Simulation summary

Within LAK on r2SCAN geometries, an In atom (bonded to 6 O at 2.06 to 2.61 Å) in amorphous InZnO_x (In/Zn = 5/1) (undefected host, quenched structure no. 4) (remark: such values missed their lab check, which had only other elements; a learned potential made the glass) is found to have a C_Q(¹¹⁵In) of 148 MHz.
An In atom (bonded to 5 O; 3.33 Å from the defect) at an O vacancy holding one H (charge +1; as H on metal; the missing O was bonded to 2 In and 2 Zn; nearest metals In at 1.9 Å, Zn at 2.0 Å, Zn at 2.4 Å, In at 2.6 Å and Ga at 3.5 Å) in a-InGaZnO (In:Ga:Zn = 5:1:3) was studied in HSE06 on r2SCAN geometries (remark: such values missed their lab check, which had only other elements; a learned potential made the glass), where its C_Q(¹¹⁵In) equals -175 MHz.
An In atom (bonded to 5 O; 3.47 Å from the defect) at an O vacancy (charge 0; the missing O was bonded to 1 In, 1 Ga and 1 Zn; nearest metals In at 1.8 Å, Ga at 2.0 Å, Zn at 2.2 Å, In at 3.3 Å and In at 3.5 Å) in a-InGaZnO (In:Ga:Zn = 2:3:1) was studied in HSE06 on r2SCAN geometries (remark: such values missed their lab check, which had only other elements; a learned potential made the glass; includes a lasting rearrangement of the glass), where its C_Q(¹¹⁵In) equals 201 MHz.
Within DFT (r2SCAN), an In atom (bonded to 5 O; 3.67 Å from the defect) at an O vacancy holding one H (charge +1; as H on metal; the missing O was bonded to 2 In and 1 Ga; nearest metals Ga at 1.7 Å, In at 2.2 Å, In at 2.3 Å, In at 3.6 Å and In at 3.7 Å) in amorphous In-Ga oxide (In:Ga = 1:1) (remark: such values missed their lab check, which had only other elements; a learned potential made the glass) is found to have a C_Q(¹¹⁵In) of -187 MHz and a η_Q of 0.81.
An In atom (with a share of the trapped electrons; neighbours O at 2.13, 2.14, 2.15 and 2.33 Å; nearest metal In at 2.74 Å; 4.39 Å from the defect) at interstitial H (charge -1; as a hydroxyl; nearest metals Ga at 2.4 Å, In at 2.6 Å, In at 2.7 Å, In at 2.7 Å and In at 3.2 Å) in a-InGaZnO (In:Ga:Zn = 10:1:1) was studied in DFT (r2SCAN) (remark: such values missed their lab check, which had only other elements; a learned potential made the glass; metals trap two of the electrons, and in HSE06 such forms are almost never as stable as charge +1; includes a lasting rearrangement of the glass), where its C_Q(¹¹⁵In) equals -163 MHz and its η_Q equals 0.48.
Within r2SCAN with semicore states, an In atom (bonded to 6 O at 2.14 to 2.41 Å) in a-InGaZnO (In:Ga:Zn = 2:1:1) (undefected host, quenched structure no. 8) (remark: such values missed their lab check, which had only other elements; a learned potential made the glass) is found to have a C_Q(¹¹⁵In) of 243 MHz.
An In atom (bonded to 4 O and 1 H; to 4 O without the defect; 1.76 Å from the defect) at interstitial H (charge -1; as H on metal; nearest metals Zn at 1.7 Å, In at 1.8 Å, Zn at 2.8 Å, Ga at 3.1 Å and In at 3.2 Å) in amorphous In-Ga-Zn oxide (In:Ga:Zn = 3:1:1) was studied in DFT (r2SCAN) (remark: such values missed their lab check, which had only other elements; a learned potential made the glass; usually not the lowest form at this charge), where its C_Q(¹¹⁵In) equals -374 MHz and its η_Q equals 0.46.
Within LAK on r2SCAN geometries, an In atom (bonded to 6 O at 2.14 to 2.25 Å) in a-InGaZnO (In:Ga:Zn = 4:1:1) (undefected host, quenched structure no. 5) (remark: such values missed their lab check, which had only other elements; a learned potential made the glass) is found to have a C_Q(¹¹⁵In) of 150 MHz.
An In atom (bonded to 5 O at 2.05 to 2.25 Å) in amorphous In-Zn oxide (In:Zn = 2:1) (defect-free, quenched sample 6) was studied in r2SCAN with semicore states (remark: such values missed their lab check, which had only other elements; a learned potential made the glass), where its C_Q(¹¹⁵In) equals -217 MHz.
Within LAK on r2SCAN geometries, an In atom (bonded to 6 O; 3.44 Å from the defect) at interstitial H (charge +1; as a hydroxyl; nearest metals In at 2.4 Å, In at 2.4 Å, In at 3.0 Å, Ga at 3.1 Å and Ga at 3.1 Å) in amorphous In-Ga oxide (In:Ga = 2:1) (remark: such values missed their lab check, which had only other elements; a learned potential made the glass) is found to have a C_Q(¹¹⁵In) of 145 MHz.
Within DFT (r2SCAN), an In atom (bonded to 6 O; 2.66 Å from the defect) at interstitial H (charge -1; as a hydroxyl; nearest metals In at 2.6 Å, In at 2.6 Å, In at 2.7 Å, In at 2.7 Å and In at 3.1 Å) in amorphous In-Ga oxide (In:Ga = 3:1) (remark: such values missed their lab check, which had only other elements; a learned potential made the glass; metals trap two of the electrons, and in HSE06 such forms are almost never as stable as charge +1; includes a lasting rearrangement of the glass) is found to have a C_Q(¹¹⁵In) of 155 MHz and a η_Q of 0.64.
Within LAK on r2SCAN geometries, an In atom (bonded to 5 O; 2.96 Å from the defect) at an O vacancy holding two H (charge 0; as two H on metals; the missing O was bonded to 1 In and 2 Zn; nearest metals Zn at 1.9 Å, In at 2.1 Å, Zn at 2.1 Å, Zn at 2.8 Å and Zn at 3.0 Å) in amorphous In-Ga-Zn oxide (In:Ga:Zn = 5:1:6) (remark: such values missed their lab check, which had only other elements; a learned potential made the glass; includes a lasting rearrangement of the glass) is found to have a C_Q(¹¹⁵In) of -169 MHz.